Calculated properties

epsilon-vanadium oxyphosphate [#9], hole-type charge carriers / r²SCAN + spin-orbit coupling / maximum power factor divided by relaxation time at 300 K: 18 ×10¹⁰ W/(m K² s) / maximum power factor divided by relaxation time at 600 K: 25 ×10¹⁰ W/(m K² s) / maximum power factor divided by relaxation time at 900 K: 26 ×10¹⁰ W/(m K² s)